Simulation summary

- Ti, (10-10) film, ≈13 Å thick, Ti → Ag substitution at the outermost Ti sites: DFT (PBEsol) average DOS within approximately ±0.2 eV of the Fermi level 1.069 states/eV per atom, spin polarization P close to the Fermi level 22.58 %, highest spin moment of any atom 0.646 μ_B